r2SCAN meta-GGA predicts that Si diffusion along the Σ9 (114)[1-10] symmetric tilt grain boundary in bcc Mo (remark: this method missed its lab check; may depend on the cell's width) has an energy barrier for Si interstitial or interstitialcy migration along [22-1] of 3.05 eV.